## trigonal ReIrCd2B2 [P-3m1]
r2SCAN+rVV10 results
formation energy: -0.20 eV/atom

## rhombohedral HfTi2B2C2 [R3m]
PBEsol results
formation energy: -0.97 eV/atom

## monoclinic YWO4Cl [C2/m]
r2SCAN results
formation energy: -2.84 eV/atom

## rhombohedral GeAs2Te4 [R-3m]
r2SCAN+rVV10 results
formation energy: 0.00 eV/atom

## triclinic Rb2SnTeO6 [P-1]
r2SCAN results
formation energy: -1.62 eV/atom

## LaRuP [P4/nmm]
r2SCAN+rVV10 results
formation energy: -1.10 eV/atom

## triclinic Pb7PdI16 [P-1], ISPIN = 1
rev-vdW-DF2 results
formation energy: -0.56 eV/atom

## ilmenite-type LiTaO3 [R-3]
r2SCAN results
formation energy: -2.90 eV/atom
measured: LiTaO3 (hexagonal, R3c): formation enthalpy -1419.2 kJ/mol (298 K)